- Sc4Ni5Sn4 (P-43m): PBE calculated bandgap 0.00 eV
- GdMg₃ (Fm3̄m, #225): r2SCAN calculated bandgap 0.00 eV
- Pt₂GaI₇ (I4₁, #80): HSE06 calculated bandgap 1.73 eV
- Na₂ZrO₃ (C2/m, #12): r2SCAN calculated bandgap 5.02 eV
- CuMgMn₄Ge₂O₁₂ (P1, #1): r2SCAN calculated bandgap 0.00 eV
- CsCdSbSe₃ (Ama2, #40): HSE06 calculated bandgap 2.67 eV
- LiLuSe₂ (P4/mmm, #123): HSE06 calculated bandgap 1.02 eV
- MgB₂O₄ (I4̄, #82): QSGW calculated bandgap 11.63 eV